First-principles data

PBEsol+DMFT gives MgIn$_{2}$VO$_{6}$ in R3 a max. long-lived d moment (PM state) of 0.984 μ_B and a largest instantaneous d-shell magnetic moment of 1.512 μ_B. PBEsol+DMFT predicts that Co2HfSi2 in I4/mmm has a max. long-lived d moment (PM state) of 0.121 μ_B and a largest instantaneous d-shell magnetic moment of 1.348 μ_B. PBEsol+DMFT predicts that a Cu-on-Cr substitution (CuCr) in CrWN$_{2}$ in Cm (site fraction 1/8) has a max. long-lived d moment (PM state) of 2.644 μ_B and a largest instantaneous d-shell magnetic moment of 2.978 μ_B. PBEsol+DMFT predicts that a neutral missing Ga atom (VGa) (8-fold site) in YRh$_{4}$NiGa$_{2}$ in P4/mmm (periodic cell with 32 atoms) has a max. long-lived d moment (PM state) of 0.569 μ_B and a largest instantaneous d-shell magnetic moment of 1.211 μ_B. PBEsol+DMFT gives a Ge-on-Ga substitution ($\mathrm{Ge_{Ga}}$) in VFeCoGa in F$\bar{4}$3m (dopant: Ge, 12.5%) a max. long-lived d moment (PM state) of 0.662 μ_B and a largest instantaneous d-shell magnetic moment of 1.826 μ_B. PBEsol+DMFT predicts that a neutral missing Pt atom ($\mathrm{Va_{Pt}}$) in Hf$_{2}$V$_{3}$Pt in R$\bar{3}$m (periodic cell with 24 atoms) has a max. long-lived d moment (PM state) of 0.323 μ_B and a largest instantaneous d-shell magnetic moment of 1.964 μ_B. PBEsol+DMFT gives a neutral F interstitial in CaInVF6 in P312 (27-atom cell) a max. long-lived d moment (PM state) of 1.959 μ_B and a largest instantaneous d-shell magnetic moment of 2.102 μ_B. PBEsol+DMFT predicts that Mn substituting for Ca in CaWO4 in I41/a (25% Mn) has a max. long-lived d moment (PM state) of 4.886 μ_B and a largest instantaneous d-shell magnetic moment of 4.898 μ_B.